Computed values

crystal	theory	energy above hull [meV/atom]	density [g/cm³]
pyrochlore Mn<sub>2</sub>O<sub>7</sub>Sc<sub>2</sub>	r2SCAN+U	0.0	4.70